Calculated properties

HSE06 predicts that Ag4Zn in C2/m has a computed Eg of 0.00 eV.